Within HSEsol, Fe2RuNi2Cu (C2) (spins up-up-down) is found to have a magnetic moment per atom of 0.51 Bohr magnetons per atom. Within optB88-vdW, Y2CoNi4Ge3 (P-4m2) (remark: doubtful) is found to have a magnetic moment per atom of 0.19 Bohr magnetons per atom. Within AM05, NiCo$_{3}$ (R-3m, No. 166) is found to have a magnetic moment per atom of 1.36 Bohr magnetons per atom. Within HSE06, HfVS$_{4}$ (I-4, No. 82) (spins alternating (101) planes) is found to have a magnetic moment per atom of 0.00 Bohr magnetons per atom.